Simulation summary

I-adsorbed Si(100) (θ = 6.8 I/nm², clean starting surface: p(2×2), buckled dimers), removal of one surface atom as SiI2(g), A = 1.18 nm² per surface cell by RPBE//r2SCAN+rVV10 (remark: not checked against measurements; an upper bound) → removal energy (at the easiest site found, with any ligands taken from the surface) 2.84 eV